DFT results

DFT-r2SCAN gives MnS₃Zr [P2₁/m] (at a temperature of 300 K) a 100 × F_cubic/F_harmonic at classical thermal displacements of 16, a 4ph percentage of the scattering rate of heat-carrying modes of 6 and a wave-like tunneling share of κ_L in percent of 7.
DFT-r2SCAN predicts that NaBa2IO6 [Fm-3m] (at 300 K) has a 100 × F_cubic/F_harmonic at classical thermal displacements of 14, a 4ph percentage of the scattering rate of heat-carrying modes of 31 and a wave-like tunneling share of κ_L in percent of 4.
r2SCAN+U predicts that iron tellurate [P4₂/mnm] (at a temperature of 600 K) has a 100 × F_cubic/F_harmonic at classical thermal displacements of 19, a 4ph percentage of the scattering rate of heat-carrying modes of 7 and a wave-like tunneling share of κ_L in percent of 8.
r2SCAN+U predicts that monoclinic bismuth chromite (at a temperature of 600 K) has a 100 × F_cubic/F_harmonic at classical thermal displacements of 20, a 4ph percentage of the scattering rate of heat-carrying modes of 20 and a wave-like tunneling share of κ_L in percent of 33.
r2SCAN+U gives Ba2Zn2Ga2Cr7Sn2O22 [P-3m1] (at 300 K) a 100 × F_cubic/F_harmonic at classical thermal displacements of 15, a 4ph percentage of the scattering rate of heat-carrying modes of 5 and a wave-like tunneling share of κ_L in percent of 7.
r2SCAN+U gives Ba₂FMnO₃ [P4/nmm] (at a temperature of 300 K) a 100 × F_cubic/F_harmonic at classical thermal displacements of 19, a 4ph percentage of the scattering rate of heat-carrying modes of 5 and a wave-like tunneling share of κ_L in percent of 9.
DFT-r2SCAN predicts that HfLa₂Se₅ [Pnma] (at a temperature of 600 K) has a 100 × F_cubic/F_harmonic at classical thermal displacements of 22, a 4ph percentage of the scattering rate of heat-carrying modes of 16 and a wave-like tunneling share of κ_L in percent of 37.
DFT-r2SCAN predicts that K2Zn2Be2Si3O11 [Imma] (at 600 K) has a 100 × F_cubic/F_harmonic at classical thermal displacements of 20, a 4ph percentage of the scattering rate of heat-carrying modes of 28 and a wave-like tunneling share of κ_L in percent of 44.
DFT-r2SCAN predicts that Ca6Sn2Ge [P-62m] (at 600 K) has a 100 × F_cubic/F_harmonic at classical thermal displacements of 26, a 4ph percentage of the scattering rate of heat-carrying modes of 14 and a wave-like tunneling share of κ_L in percent of 24.
DFT-r2SCAN predicts that CoNi₃Si₈ [Pm-3m] (at a temperature of 300 K) has a 100 × F_cubic/F_harmonic at classical thermal displacements of 14, a 4ph percentage of the scattering rate of heat-carrying modes of 5 and a wave-like tunneling share of κ_L in percent of 2.
DFT-r2SCAN gives InAlO3 [R-3] (at 600 K) a 100 × F_cubic/F_harmonic at classical thermal displacements of 18, a 4ph percentage of the scattering rate of heat-carrying modes of 8 and a wave-like tunneling share of κ_L in percent of 10.
DFT-r2SCAN gives neodymium tantalate [C2/c] (at a temperature of 300 K) a 100 × F_cubic/F_harmonic at classical thermal displacements of 14, a 4ph percentage of the scattering rate of heat-carrying modes of 7 and a wave-like tunneling share of κ_L in percent of 8.